Simulation summary

Formula & Space group & Theory & Result & observed \\
\hline
cubic InBiAu & F4̄3m & DFT-PBEsol & theoretical density 11.10 g/cm^3; average distance from each atom to its closest neighbor 2.935 Å; unit-cell parameter a 6.779 Å; mean distance between the bismuth site and the 4 closest atoms 2.935 Å & - \\
wurtzite CuI & - & DFT-PBE & theoretical density 5.627 g/cm^3; average distance from each atom to its closest neighbor 2.631 Å; unit-cell parameter a 4.289 Å; c 7.057 Å; mean distance between the iodine site and the 4 closest atoms 2.633 Å & a = 4.31 Å (hP4); CuI (F-43m): density 5.62 g/cm³ (288 to 298 K) \\